Formula, System, Method, Remark, d_min(Al_ads-W_surf) [Å]
Al(CH3)3 on a clean W(110) slab, "adsorbed without dissociation, 0.88/nm²", vdW-DF2, "at best metastable, as a reacted form is lower in r2SCAN+rVV10", 2.81